First-principles data

A neutral Mo vacancy defect in ordered W0.75Mo0.25SSe0.5Te0.5 (space group P3m1) (48-atom cell) was studied in PBE0 (remark: doubtful: the moment doesn't fit the electron count, so bands are partly filled on this k-mesh), where its total spin magnetic moment of the cell equals 1.5 Bohr magnetons and its largest local magnetic moment (spin contribution) equals 0.215 Bohr magnetons.
A neutral Zr vacancy in BaZrSiO5 (space group C2/c) (32-atom cell) was studied in BEEF-vdW, where its total spin magnetic moment of the cell equals 4 Bohr magnetons and its largest local magnetic moment (spin contribution) equals 1.004 Bohr magnetons.
Within r2SCAN, a Pb-on-Al substitution in rhombohedral LaAlO3 (12.5% Pb) is found to have a total spin magnetic moment of the cell of 1 Bohr magnetons and a largest local magnetic moment (spin contribution) of 0.226 Bohr magnetons.
Within r2SCAN+rVV10, Ga substituting for V in scheelite-type ScVO4 (space group I41/a) (1 in 8) is found to have a total spin magnetic moment of the cell of 2 Bohr magnetons and a largest local magnetic moment (spin contribution) of 0.304 Bohr magnetons.
A Hg-on-Zn substitution in CuZn2P2O8 (space group P-1) (1 in 4) was studied in PBEsol+U, where its total spin magnetic moment of the cell equals 1.999 Bohr magnetons and its largest local magnetic moment (spin contribution) equals 0.683 Bohr magnetons.
Within LDA, a Si-on-As substitution in a sheet of InAsS3 (1 in 4) (remark: doubtful) is found to have a total spin magnetic moment of the cell of 0.330 Bohr magnetons and a largest local magnetic moment (spin contribution) of 0.045 Bohr magnetons.
Within r2SCAN, a neutral N vacancy (site 2 of 2) in Ga4N3P (space group Pmn21) (32-atom cell) (remark: doubtful: the moment doesn't fit the electron count, so bands are partly filled on this k-mesh) is found to have a total spin magnetic moment of the cell of 0.500 Bohr magnetons and a largest local magnetic moment (spin contribution) of 0.034 Bohr magnetons.
Within r2SCAN, Si substituting for As in zircon-type ScAsO4 (space group I41/amd) (25% Si) is found to have a total spin magnetic moment of the cell of 1 Bohr magnetons and a largest local magnetic moment (spin contribution) of 0.197 Bohr magnetons.
A neutral As vacancy defect in ordered Ga0.75Al0.25P0.5As0.5 (space group Fmm2) (32-atom cell) was studied in SCAN, where its total spin magnetic moment of the cell equals 0.929 Bohr magnetons and its largest local magnetic moment (spin contribution) equals 0.093 Bohr magnetons.
Within r2SCAN, a Ca-on-Lu substitution in Lu2MnSe4 (lutetium manganese selenide) (space group I41/amd) (1 in 8) is found to have a total spin magnetic moment of the cell of 19 Bohr magnetons and a largest local magnetic moment (spin contribution) of 4.326 Bohr magnetons.
A W-on-Li substitution (site 2 of 2) in Föppl-structure LiO (1 in 16) was studied in TASK (remark: doubtful), where its total spin magnetic moment of the cell equals 0.480 Bohr magnetons and its largest local magnetic moment (spin contribution) equals 0.233 Bohr magnetons.
An In-on-Si substitution in ilmenite-type ZnSiO3 (space group R-3) (1 in 8) was studied in PBEsol, where its total spin magnetic moment of the cell equals 0.999 Bohr magnetons and its largest local magnetic moment (spin contribution) equals 0.090 Bohr magnetons.
A neutral Cs vacancy defect (18-fold site) in ordered Cs1.5Li1.5As (space group R-3m) (32-atom cell) was studied in r2SCAN+rVV10, where its total spin magnetic moment of the cell equals 0.989 Bohr magnetons and its largest local magnetic moment (spin contribution) equals 0.054 Bohr magnetons.
A Cd-on-Al substitution (4-fold site) in brownmillerite Ca2Al2O5 (1 in 8) was studied in r2SCAN+D3(BJ)-ATM (remark: doubtful: the moment doesn't fit the electron count, so bands are partly filled on this k-mesh), where its total spin magnetic moment of the cell equals 0.778 Bohr magnetons and its largest local magnetic moment (spin contribution) equals 0.157 Bohr magnetons.
Within r2SCAN, Zn substituting for Cu (site 1 of 2) in Cu2NiSnO4 (space group P2/m) (1 in 8) (remark: doubtful: the moment doesn't fit the electron count, so bands are partly filled on this k-mesh) is found to have a total spin magnetic moment of the cell of 7.834 Bohr magnetons and a largest local magnetic moment (spin contribution) of 1.658 Bohr magnetons.
Within PBEsol+SOC, a C-on-N substitution (site 1 of 4) in Ba2TaN3 (barium tantalum nitride) (space group C2/c) (1 in 12) is found to have a total spin magnetic moment of the cell of 1.004 Bohr magnetons, a largest local magnetic moment (spin contribution) of 0.223 Bohr magnetons and a largest orbital moment magnitude on any atom of 0.002 Bohr magnetons.